InGaZnO4 (amorphous, low density, 5.53 g/cm³), O atom (bonded to 2 In and 1 Zn; 3.50 Å from the defect) at an O vacancy (charge 0; the missing O was bonded to 2 In and 1 Ga; nearest metals Ga at 1.2 Å, In at 1.8 Å, In at 2.6 Å, Ga at 3.3 Å and Zn at 3.6 Å) by LAK on r2SCAN geometries (remark: such values missed their lab check; a learned potential made the glass) -> ¹⁷O QCC (C_Q) 3.67 MHz